* PtPdSe₄ (space group P2₁/c), neutral missing Pd atom (VPd), pure-element reservoirs, 24-atom supercell: PET-MAD-S 1.6 (machine-learned potential) defect formation enthalpy ΔHf 1.98 eV
* La₂OS₂ (space group Pnma), (0 1 0) slab, 4.1 Å slab: PBE E_vac − E_CBM 2.50 eV
* WTiO₄ (space group I4̄m2), (1 0 0) slab, 7.7 Å slab: WC (remark: doubtful) electronic density of states near the Fermi level (within about 0.2 eV) 0.130 states/eV per atom
* CdZn₇S₈ (space group P3m1), Li atom occupying a Cd lattice site (LiCd), 1 of 4 replaced: PBE substitution energy -0.23 eV
* Zn6S3SeTe2 (space group P3m1): PBE cell length a 4.057 Å, c 19.91 Å
* Si2C3 (space group I-4m2), B substituting for C (site 4 of 4), 3.33% B: PBE cell length a 2.987 Å, c 21.57 Å, mean dopant–neighbour distance over the 4 closest atoms 1.909 Å, volumetric strain based on volume per atom 0.812 %
* Ni₂GaSb (space group Pmn2₁): PET-OMat-S (machine-learned potential) cell volume per atom 15.4 Å3/atom
* ZrO₂ (space group P4₂/nmc), (1 0 0) slab, 10.9 Å slab: PBE (remark: doubtful: the cells may differ in a second way, such as a distortion that only some of them made, so their differences needn't come from the stated change) VBM depth below vacuum 5.93 eV
* FeNiB2 (space group Pmn21), Mn substituting for Fe, 12.5% Mn: PBE electronic density of states near the Fermi level (within about 0.4 eV) 0.533 states/eV per atom, spin polarisation of the electronic states near the Fermi level -25.10 %, total spin magnetic moment of the cell 3.85 μ_B, largest atomic spin magnetic moment 1.034 μ_B
* VCrP₂Se₈ (space group C2), atomically thin sheet, 1 layer thick: r2SCAN+rVV10 E_vac − E_CBM 5.22 eV
* Li₂CuGe (space group F4̄3m): PBE formation enthalpy -0.33 eV per atom
* rock-salt PbS, (0 0 1) slab, 14.8 Å slab: LDA calculated minimum direct band gap 0.702 eV; vs observed: bulk PbS (rocksalt, Fm-3m): smallest direct gap = 0.41 eV (300 K)
* W₂MoS₆ (space group Cm), atomically thin sheet, 1 layer thick: rev-vdW-DF2 VBM depth below vacuum 6.02 eV
* Al₂InGaO₆ (space group R3): SevenNet-l3i5 (machine-learned potential) G_VRH 98.62 GPa, aggregate Young's modulus Y (VRH) 252.8 GPa, elastic stiffness c11 367.5 GPa, elastic stiffness c12 155.2 GPa, elastic stiffness c13 100.7 GPa, elastic stiffness c33 306.8 GPa
* CoCl₂ (space group C2/m), Cu atom occupying a Co lattice site (CuCo), 1 of 12 replaced: rVV10 total spin magnetic moment of the cell 4 μ_B, largest atomic spin magnetic moment 2.492 μ_B
* W3Mo2 (space group C2/m), (110) surface, 4.2 Å film: PBEsol electronic density of states near the Fermi level (within about 0.2 eV) 1.000 states/eV per atom
* SnSiGe2 (space group P3m1), (11-20) surface, 6.2 Å film, hydrogen-capped: PBEsol z_max − z_min of the non-H nuclei in the slab 4.193 Å, minimum interatomic distance excluding H atoms 2.400 Å
* bcc Li, Zr substitutional (ZrLi), 1 of 54 replaced: PET-OMat-S (machine-learned potential) substitution energy 1.74 eV
* MgBe₂As₂ (space group P3̄m1), neutral Be antisite on the Mg site (BeMg), pure-element reservoirs, 45-atom supercell: r2SCAN+D3(BJ)-ATM defect formation enthalpy ΔHf 2.04 eV
* Si₃CGe₂ (space group Cm), B atom occupying a C lattice site (BC) (site 1 of 2), 1 of 6 replaced: r2SCAN electronic density of states near the Fermi level (within about 0.4 eV) 0.089 states/eV per atom
* BiSbTe3 (space group R3m), Ti substituting for Bi, 1 in 7: PBE+D3(BJ) substitution energy -0.48 eV
* TiTa₃C₃ (space group R3m): LDA electronic density of states near the Fermi level (within about 0.2 eV) 0.491 states/eV per atom
* Zr4H7O (space group P-43m), Nb substituting for Zr, 1 in 8: PBE electronic density of states near the Fermi level (within about 0.4 eV) 0.348 states/eV per atom
* β-NaBH₄ (space group P4₂/nmc): PBEsol (remark: doubtful) cell volume per atom 8.9 Å3/atom
* LaCoSi (space group P4/nmm), (100) surface, 8.1 Å film: vdW-DF-C09 electronic density of states near the Fermi level (within about 0.2 eV) 0.604 states/eV per atom, largest atomic spin magnetic moment 0.001 μ_B
* Hf3Zr2S3Se7 (space group P3m1), neutral Zr vacancy (site 1 of 2), 45-atom cell: r2SCAN (remark: doubtful: the moment doesn't fit the electron count, so bands are partly filled on this k-mesh) total spin magnetic moment of the cell 2.962 μ_B, largest atomic spin magnetic moment 0.329 μ_B
* Mn₂SbBi (space group P6̄m2), (112̄0) slab, 8.4 Å slab: PBE work function 4.24 eV
* Co₃Al₈ (space group C2/m), (1 0 0) slab, 8.1 Å slab: LDA average nearest-neighbor distance ⟨dNN⟩ 2.390 Å, slab thickness d between the centres of the outermost atoms 7.554 Å, shortest interatomic contact 2.341 Å
* AlIn₃ (space group I4/mmm): PET-MAD-S 1.6 (machine-learned potential) (remark: doubtful: the cell and its end members may not have kept one structure) ΔH_mix from the I4/mmm end members In and Al 133.8 meV/atom
* ScAlN₂ (space group P3m1), (112̄0) slab, 5.0 Å slab: PBE VBM depth below vacuum 4.26 eV
* Ta₂Nb₂AsP₃ (space group Cm): LDA (remark: doubtful: it includes the strain energy of another functional's geometry) formation enthalpy -0.96 eV per atom
* Sn₂Pt₂S₃Se₅, atomically thin sheet: PBE cell length a 3.750 Å, b lattice parameter 12.89 Å, average nearest-neighbor distance ⟨dNN⟩ 2.515 Å, vertical distance between the top and bottom atoms 3.300 Å, mean interatomic distance between tin and its 6 nearest neighbouring atoms 2.679 Å